Simulation summary

## tetragonal (P42/nmc) HfO2 with Mg on 3.12% of the cation sites and compensating vacancies on 1.56% of the O sites, clamped to the polar phase's (111) plane at -2% biaxial strain, in its own lowest orientation, one quasi-random Hf31MgO63 cell
r2SCAN+rVV10 results
remark: the tetragonal cell is distorted, and is tetragonal only on average
Bader charge of Mg (average): 1.77 e
Bader charge of Hf (average): 2.73 e
Bader charge of O (average): -1.37 e

## tetragonal P42/nmc ZrO2 with Mg substituting 3.12% of the cation sites and charge-compensating vacancies on 1.56% of the O sites, clamped to the polar phase's (111) plane at +2% biaxial strain, in its own lowest orientation, one quasi-random Zr31MgO63 cell
r2SCAN+rVV10 results
remark: the tetragonal cell is distorted, and is tetragonal only on average
Bader charge of Mg (average): 1.77 e
Bader charge of Zr (average): 2.69 e
Bader charge of O (average): -1.35 e